Calculated properties

We ran rev-vdW-DF2 on the surface reaction SiI3_ads → SiI2_ads + I_ads on NiSi(010) terminated by both Ni and Si atoms (axis convention b < a < c) and found that its breaking I-Si bond distance at the TS is 3.39 angstrom, its magnitude of the imaginary frequency at the transition state in the rigid-slab approximation is 21 cm^-1, its q_Bader(ads) at the TS is -0.51 e and its zero-point vibrational energy correction to the forward reaction barrier is 0.00 eV.